First-principles data

Crystal	Symmetry	Functional	Formation enthalpy [eV atom⁻¹]
GeSe6Sn5	C2/m, monoclinic	MACE-MPA-0 (machine-learned potential)	-0.4
Ti6P2O	C2/m	DFT-r2SCAN	-1.4